[r2SCAN+D3(BJ)] magnesium hafnate (MgHfO3) in R-3, neutral Hf vacancy, 40 atoms per supercell: net spin magnetisation per cell = 4 μ_B, largest atomic spin magnetic moment = 0.723 μ_B
[PBEsol] cesium silver copper bromide (Cs2AgCuBr6) in I4/mmm, Cs-site Ba, dopant: Ba, 25% (remark: doubtful: the moment doesn't fit the electron count, so bands are partly filled on this k-mesh): net spin magnetisation per cell = 1.11 μ_B, largest atomic spin magnetic moment = 0.178 μ_B
[PBEsol+D3] barium hexafluoroplumbate (BaPbF6) in R-3m, neutral interstitial H, 24 atoms per supercell: net spin magnetisation per cell = 1 μ_B, largest atomic spin magnetic moment = 0.324 μ_B
[r2SCAN+D3(BJ)-ATM] MgCd5S2Se4 in R3, Cd-site In (next to 1 S and 3 Se), 1 of 10 replaced (remark: doubtful: the moment doesn't fit the electron count, so bands are partly filled on this k-mesh): net spin magnetisation per cell = 0.778 μ_B, largest atomic spin magnetic moment = 0.179 μ_B
[r2SCAN+rVV10] potassium ferrite (KFeO2) in I-42d, Fe-site Pb, 1 of 8 replaced: net spin magnetisation per cell = 4 μ_B, largest atomic spin magnetic moment = 3.656 μ_B
[r2SCAN] rhombohedral BaBiO3 in R-3, Ir substituting for Bi (site 2 of 2), 1 in 8: net spin magnetisation per cell = 2 μ_B, largest atomic spin magnetic moment = 1.032 μ_B
[DD-PBE0] magnesium molybdenum nitride (MgMoN2) in P6_3/mmc, Mo-site La, 1 of 8 replaced (remark: doubtful: the moment doesn't fit the electron count, so bands are partly filled on this k-mesh): net spin magnetisation per cell = 2.333 μ_B, largest atomic spin magnetic moment = 0.470 μ_B
[r2SCAN+D4] CdGa2Se2Te2 in C2, Te-site Sb, 1 of 10 replaced: net spin magnetisation per cell = 1 μ_B, largest atomic spin magnetic moment = 0.334 μ_B
[PBEsol] Ga3AlN3P in Pm, N-site Si (site 1 of 3), 1 of 12 replaced (remark: doubtful: the moment doesn't fit the electron count, so bands are partly filled on this k-mesh): net spin magnetisation per cell = 0.704 μ_B, largest atomic spin magnetic moment = 0.117 μ_B
[HSE06+D3(BJ)] VPt3Se5Te3 in P3m1, S substituting for Te (site 2 of 3), 1 in 9: net spin magnetisation per cell = 5.009 μ_B, largest atomic spin magnetic moment = 1.889 μ_B
[PBE0-1/3] strontium ruthenium gallium oxide (Sr4RuGaO8) in Cmmm, neutral Sr vacancy (site 2 of 2), 28 atoms per supercell (remark: not the ground state): net spin magnetisation per cell = 4 μ_B
[optB88-vdW] Ba3SrTa2O9 in P63/m, neutral Ta vacancy, 30-atom cell (remark: doubtful: the cell, or its vacuum, may be too small for this result): net spin magnetisation per cell = 1 μ_B, largest atomic spin magnetic moment = 0.302 μ_B
[PBEsol] silver zinc chloride (Ag2ZnCl4) in I-4, Cl-site Se, dopant: Se, 12.5%: net spin magnetisation per cell = 1 μ_B
[PBEsol] Ti3CrN4 in Pmmm, W substituting for Ti (site 2 of 2), 1 in 12 (remark: doubtful): net spin magnetisation per cell = 8.434 μ_B
[r2SCAN] AgCu2PS4 in Pmn2_1, Cu-site Pd, 1 of 8 replaced: net spin magnetisation per cell = 1 μ_B, largest atomic spin magnetic moment = 0.432 μ_B
[BEEF-vdW] strontium tin fluoride (SrSnF6) in R-3, Sn-site In, 1 of 4 replaced: net spin magnetisation per cell = 1 μ_B, largest atomic spin magnetic moment = 0.134 μ_B